Calculated properties

When the gas-phase reaction SiH3Me → SiH2 + CH4 is calculated with PBE0-D3(BJ), the enthalpy of reaction at 298 K is 233.9 kJ mol⁻¹ and the reaction entropy ΔSr (298 K, 1 bar) is 138 J/(mol K).
When a substrate-free film of 3 cation layers cut parallel to (11-20) from a wurtzite-type GaN crystal (P63mc) (unpassivated) is calculated with r²SCAN+rVV10 (remark: not checked against measurements), the cation interlayer distance d_1,2, counted from the surface and averaged over the two sides of the slab is 1.432 Å.
We ran r²SCAN on pristine, atomically flat Rh(221) surface of fcc Rh (1×1 lateral periodicity) (remark: not checked against measurements) and found that its electron interband reflection coefficient is 0.41.
When the aqueous cleavage of the Zn-O bond of Zn(OH)(H2O)2-OZn(OH)(H2O)2 (a cluster model of an oxide of In, Ga, Zn or Sn, such as IGZO or ITO) by NH2OH (by its O) (explicit solvation by 3 further H2O, 1 mol dm⁻³ etchant, mechanism in which the metal first coordinates the new ligand) is calculated with r²SCAN-D4/SMD//B3LYP-D4 (remark: this method missed its lab check; the change with temperature is unreliable; the metal has fewer neighbors than in many solids, so may react far more easily than its film; the metal may hold too few waters; ωB97M-V's barriers on metals are below measured ones; forms with a further bridge, which can be much lower, were left out), the log10 of the Eyring rate constant per bond (s⁻¹) at 80 °C and 1 M etchant is 7.3.
We ran ωB97M-V//ωB97X-D3(BJ) on gaseous InH3(PMe3) (name: trihydrido(trimethylphosphine)indium) (remark: not checked against measurements; the ion is at best metastable) and found that its vertical detachment energy of the anion (weakly bound fragments) is 1.40 eV.
We ran transition-state theory on HSE06-D3(BJ)//r²SCAN+rVV10 on the reaction H* + H* → H2(g) (recombinative desorption) at neighbouring atoms of two dimers in one row (Si-H and Sn-H) on Si(001) surface with a 2×1 surface unit cell and H termination (surface cell area 2.36 nm²) (remark: r2SCAN+rVV10 missed its lab check on barriers) and found that its log10 of the rate coefficient for crossing the barrier, in s⁻¹, at 400 °C is 1.3, its log10 of the rate coefficient for crossing the barrier, in s⁻¹, at 600 °C is 4.1, its log10 of the rate coefficient for crossing the barrier, in s⁻¹, at 800 °C is 5.9 and its log10 of the rate coefficient for crossing the barrier, in s⁻¹, at 1000 °C is 7.2.
We ran harmonic transition-state theory on rev-vdW-DF2 on the surface reaction CH3N(CH)CHCHNCH3_ads → CH3NCHCH_ads + CH3NCH_ads at the Co/Si-terminated (100) surface of CoSi (remark: this method missed its lab check on barriers) and found that its log10 of the forward rate constant in s⁻¹ at 200 °C is 1.6, its log10 of the forward rate constant in s⁻¹ at 300 °C is 3.6, its log10 of the forward rate constant in s⁻¹ at 400 °C is 5.0 and its log10 of the reverse rate constant in s⁻¹ at 300 °C, per site at unit coverages is 0.2.
When the initially bare monoclinic HfO2 (-111) surface at a HBr coverage of 1.5 nm⁻² (surface unit cell of 1.31 nm²) is calculated with HSE06//r²SCAN+rVV10, the vacuum-referenced valence-band maximum (VBM) of the slab is -7.27 eV and the conduction band edge position of the slab vs. vacuum is -2.12 eV.